Calculated properties

compound  symmetry  system  functional  r_min(Cr–Te), charge state q = +2 [Å]  r_min(Cr–Te), charge state q = +1 [Å]
Bi3SbTe6  R-3m  Cr_{i}, alloy with an ordered atomic arrangement  DD-RSH-CAM  2.85  2.89